LAK predicts that interstitial hydrogen in an a-HfO₂ stack contacted on both sides by TiN(001) electrodes (3.2 Å into the electrode, measured from interface 1, 8.6×10¹³/cm²) (remark: one site in one model; not checked against measurements) has a formation energy at the electrode's Fermi level (against H2 molecules) of 2.44 eV.